HSEsol run on WPdPt (space group Cmcm, no. 63), +1.2% biaxial strain in the (100) plane finished: calculated band gap = 0.00 eV
DFT-HSE06 run on BaO (space group P63/mmc) finished: calculated band gap = 3.44 eV; vs lab value: BaO (Fm-3m): band gap = 3.9 eV
r2SCAN+rVV10 run on Tl2SrPb2Se4 (space group C2/m, no. 12) finished: energy of formation = -0.85 eV/atom
DFT-r2SCAN run on MgCu2GeSe4 (space group I-42m, no. 121), +3% uniaxial strain along [001] finished: lattice constant a = 5.658 Å, lattice constant c = 11.39 Å, density = 4.917 g/cm³, mean distance to the nearest neighbour = 2.435 Å, shortest distance from Cu to its first shell of neighbours = 2.416 Å, longest distance from Cu to its first shell of neighbours = 2.416 Å